{"compound": "In6Te7", "space_group": "P21/m", "method": "r2SCAN+rVV10", "mean energy of the filled tellurium 5p states measured from the Fermi level [eV]": -2.54}
{"compound": "Ag7SbTe6", "space_group": "R3", "method": "r2SCAN+rVV10", "mean energy of the filled tellurium 5s states measured from the Fermi level [eV]": -11.20, "electron occupation of the 5p subshell per tellurium atom": 4.5, "mean energy of the filled tellurium 5p states measured from the Fermi level [eV]": -2.66}
{"compound": "Na2NpTi2S6", "space_group": "C2/m", "method": "r²SCAN", "mean energy of the filled sulfur 3p states measured from the Fermi level [eV]": -3.49}
{"compound": "Y4P2SeS", "space_group": "P2/m", "method": "r²SCAN", "mean energy of the filled sulfur 3p states measured from the Fermi level [eV]": -5.03}
{"compound": "TiNb2Se4S2", "space_group": "R3m", "method": "r2SCAN+rVV10", "mean energy of the filled sulfur 3p states measured from the Fermi level [eV]": -3.08}
{"compound": "Ba2UBe2P4", "space_group": "C2/m", "method": "r²SCAN", "mean energy of the filled phosphorus 3p states measured from the Fermi level [eV]": -3.02}
{"compound": "La5Bi4S", "space_group": "Immm", "method": "r2SCAN+rVV10", "mean energy of the filled bismuth 6p states measured from the Fermi level [eV]": -2.15, "electron occupation of the 3p subshell per sulfur atom": 4.7, "mean energy of the filled sulfur 3p states measured from the Fermi level [eV]": -4.23}
{"compound": "CsNiPaSe3", "space_group": "P21/m", "method": "r2SCAN+rVV10", "mean energy of the filled protactinium 5f states measured from the Fermi level [eV]": -1.94, "electron occupation of the 4p subshell per selenium atom": 4.5, "mean energy of the filled selenium 4p states measured from the Fermi level [eV]": -3.70}
{"compound": "CsPdNpSe3", "space_group": "Cmcm", "method": "r2SCAN+rVV10", "mean energy of the filled neptunium 5f states measured from the Fermi level [eV]": -0.88, "electron occupation of the 4p subshell per selenium atom": 4.5, "mean energy of the filled selenium 4p states measured from the Fermi level [eV]": -2.68}
{"compound": "AgSbSe2", "space_group": "Cm", "method": "r2SCAN+rVV10", "mean energy of the filled selenium 4p states measured from the Fermi level [eV]": -3.32}
{"compound": "Hg3Tl6SeS2", "space_group": "C2/m", "method": "r2SCAN+rVV10", "mean energy of the filled selenium 4p states measured from the Fermi level [eV]": -2.71, "electron occupation of the 3p subshell per sulfur atom": 4.5, "mean energy of the filled sulfur 3p states measured from the Fermi level [eV]": -2.96}
{"compound": "La4BiTe2S", "space_group": "P2/m", "method": "r2SCAN+rVV10", "mean energy of the filled bismuth 6p states measured from the Fermi level [eV]": -2.40, "electron occupation of the 5s subshell per tellurium atom": 1.6, "mean energy of the filled tellurium 5s states measured from the Fermi level [eV]": -12.00, "electron occupation of the 5p subshell per tellurium atom": 4.4, "mean energy of the filled tellurium 5p states measured from the Fermi level [eV]": -3.75, "electron occupation of the 3p subshell per sulfur atom": 4.5}